First-principles data

We ran r2SCAN+rVV10 on Na2Ag2CdBr6 (C2/m) and found that its volume is 26.1 Å³ per atom. When Ca2Rh2ZnAl (Ibam) is calculated with r2SCAN, the volume is 20.0 Å³ per atom. When Al4Ga4Fe4Sc (I4/mmm) is calculated with r2SCAN, the volume is 14.3 Å³ per atom. We ran r2SCAN+rVV10 on ScLaTe3 (Pnma) and found that its volume is 30.2 Å³ per atom.